Calculated properties

## Pd3CeAs2 (C2/m)
r²SCAN results
NN Pd–As separation: 2.41 angstrom
NN Ce–As separation: 3.14 angstrom

## MgLiBr3 (C2/m)
r2SCAN+rVV10 results
NN Mg–Br separation: 2.65 angstrom
NN Li–Br separation: 2.66 angstrom